Computed values

Mn5ZnGa2 (I4/mmm) by HSE06 hybrid DFT => total magnetic moment per atom 2.18 μB/atom
BaVS3 (barium vanadium sulfide) (C222_1) by DFT (PBEsol) => total magnetic moment per atom 0.09 μB/atom